cubic BAs (space group F-43m), interstitial Au by HSE06 (remark: a lower state may be missing; spin-orbit coupling matters here, and is left out; less sure for a partly filled d or f shell; a charge may not be stable; this method missed its lab check) => (+/0) charge transition level above the VBM 1.38 eV, donor ionization energy (+/0) 0.45 eV
β-Si3N4(0001) passivated by 6.0 NH2 and 6.0 NH per nm², etch step (*N)2(*NH)Si(NH2) + HF(g) + H2O(g) → (*N)2(*NH)SiF + H2O(g) + NH3(g) (HF replacing NH2, with H2O as the proton's relay), simulation cell with a 1.50 nm² cross-section parallel to the surface by ωB97M-V//r2SCAN+rVV10 with a CCSD(T) cluster correction (remark: not checked against measurements) => total adsorption energy of both molecules before reaction, negative if bound -1.28 eV, reaction energy from the separated reactants to the separated products -0.99 eV, energy of the adsorbed product state with respect to the separated reactants -1.80 eV, energy to desorb both gaseous products 0.81 eV